We ran DFT (LDA) on a (10-10)-oriented surface of Mg3Y3AuCu2 (space group P-62m) (19.2 Å thick layer) (remark: doubtful: it includes the strain energy of another functional's geometry) and found that its γ_surf is 1.3 J m⁻².
When a (110)-oriented surface of CoNi3Cu2 (space group P4mm) (5.2 Å thick layer) is calculated with hybrid DFT (HSE06) (remark: doubtful: it includes the strain energy of another functional's geometry), the γ_surf is 1.3 J m⁻².
When a (100)-oriented surface of CeFe2P2 (space group I4/mmm) (5.7 Å thick layer) is calculated with MACE-MPA-0 (machine-learned potential), the γ_surf is 1.8 J m⁻².
When a (11-20)-oriented surface of dhcp FeH (space group P63/mmc) (6.5 Å thick layer) is calculated with DFT (r2SCAN), the γ_surf is 1.7 J m⁻².